Computed values

formula	space group	system	method	result
YGe3	Cmcm	-	PBEsol	N(E) within ~0.2 eV of EF 0.317 states/eV per atom
Al2Ir2FeMnTa2	P-4m2, No. 115	-	HSE06	N(E) within ~0.2 eV of EF 0.113 states/eV per atom; spin polarization near EF 95.95 %; maximum local spin moment 1.808 Bohr magnetons
Ni2SrO3	Cmmm, No. 65	-	WC	N(E) within ~0.2 eV of EF 0.660 states/eV per atom; spin polarization near EF -33.28 %; maximum local spin moment 0.298 Bohr magnetons
AlCr8	I4/mmm, No. 139	uniaxial ε_[001] = +1%, ε⊥ = 0	r2SCAN	N(E) within ~0.2 eV of EF 0.712 states/eV per atom; tension-positive uniaxial stress 4.788 GPa
Sc4AsS4	C2/m, No. 12	under uniaxial strain of +4.5% in the [100] direction	LDA	N(E) within ~0.2 eV of EF 0.286 states/eV per atom
CaAuAs	P4/nmm	-	mBEEF	N(E) within ~0.2 eV of EF 0.082 states/eV per atom; ΔE (vs. P-6m2 phase) 223.6 meV per atom
C15 ZrCr2	Fd-3m	+1.5% biaxial strain in the (111) plane	PBEsol	N(E) within ~0.2 eV of EF 0.675 states/eV per atom; E(ε) − E(0) 4.617 meV per atom; direction-averaged in-plane stress σip (positive for tension) 3.484 GPa
Au3Cu3Pt2	Pm, No. 6	Pm ordered phase, 33% dissimilar pairs	r2SCAN	N(E) within ~0.2 eV of EF 0.365 states/eV per atom; ΔE relative to the P2/m ordered structure (67% unlike pairs) 44.19 meV per atom